Calculated properties

Crystal	System	Theory	Remark	net charge on Zn from ground-state IAO population analysis [e]
amorphous InGaZnO4 with an amorphous SiO2 overlayer (model #2)	Zn atom (bonded to 4 O at 1.84 to 2.13 Å; 5.4 Å from the defect's centre; 1.7 Å into the amorphous InGaZnO4 from the interface) at an O vacancy with added H (charge +3; 0.3 Å into the amorphous InGaZnO4 from the interface) in a stack	hybrid DFT (HSE06)	one small model of the interface; includes a wider rearrangement of the stack; atoms move off their sites; the passivant doesn't stay bonded at the defect	1.53